DFT results

compound; space group; case; theory; isotropic HFCC of ⁷Li [MHz]; anisotropic ⁷Li hyperfine constant b (A∥ = a + 2b) [MHz]; ⁷Li quadrupolar coupling constant CQ [MHz]; Voronoi spin population of the atom [electrons]
β-Ga2O3; C2/m; lithium atom occupying a gallium lattice site next to an iron atom occupying a gallium lattice site, charge +1, spin 3, on the Ga site with 4 O at a mean 1.84 Å and the Ga site with 6 O at a mean 2.00 Å, about C1 symmetry, nucleus: Li with 4 O at 1.85 to 1.96 Å, part of the defect, 3.32 Å from the atom with the most spin; DD-PBE0 on HSE06 geometries; -0.78; 0.49; 0.18; -0.003